First-principles data

V6RhPt (Pm-3), Ir substituting for Rh, 1 in 4
functional: MS1
remark: doubtful: it includes the strain energy of another functional's geometry
ΔE_sub: -0.73 eV

Zn₃PbS₄ (P4̄3m, #215), B replacing Zn, 1 of 12 replaced
functional: r²SCAN
ΔE_sub: 3.39 eV

Ti2IrNiCu2Al2 (P-4m2, no. 115), copper-site cadmium (Cd_Cu) (site 1 of 2), site fraction 1/8
functional: PET-OMAD-S (machine-learned potential)
ΔE_sub: 1.17 eV

AgCu3Al12 (Fmmm, no. 69), copper-site lithium (Li_Cu) (next to 4 Ag and 8 Al), site fraction 1/6
functional: PET-OMAD-S (machine-learned potential)
ΔE_sub: -0.18 eV